First-principles data

Within r²SCAN+rVV10, one adsorbed tungsten atom on a dimerized Si(100)-(2×1) surface whose dimer atoms each carry a single hydrogen atom is found to have a distance to the nearest H atom (at the easiest hop's saddle) of 1.69 Å, a height above the clean surface's outermost atom (at the easiest hop's saddle) of -1.51 Å, a Bader charge (at the easiest hop's saddle) of 0.56 e and a magnitude of its Hirshfeld spin moment (at the easiest hop's saddle) of 1.16 μB.

a lone Pd adatom on the H-terminated 4H-SiC(0001) surface, one H per top-layer Si was studied in r²SCAN+rVV10, where its distance to the nearest H atom (at the easiest hop's saddle) equals 1.69 Å, its height above the clean surface's outermost atom (at the easiest hop's saddle) equals 0.42 Å, its Bader charge (at the easiest hop's saddle) equals -0.16 e and its magnitude of its Hirshfeld spin moment (at the easiest hop's saddle) equals 0.00 μB.